Zn₄In₃N₅F₂ in #119 | r2SCAN+rVV10 | theoretical density: 6.14 g/cm3
RbY₂F₇ in #65 | DFT (r2SCAN) | theoretical density: 3.82 g/cm3 | energy relative to competing phases: 29 meV per atom | energy of cohesion: 5.70 eV/atom
Zr₃Te in #82 | r2SCAN+rVV10 | theoretical density: 7.32 g/cm3 | energy relative to competing phases: -21 meV per atom | energy of cohesion: 5.71 eV/atom | total density of states (TDOS) at E_F: 0.70 per eV per atom
CsSbP₂S₆ in #4 | DFT (r2SCAN) | theoretical density: 2.99 g/cm3 | energy relative to competing phases: -18 meV per atom | energy of cohesion: 3.37 eV/atom